DFT results

Within GGA-PBEsol, Ge1 Ir1 Se1 (space group No. 4) is found to have a compression modulus of 151 GPa.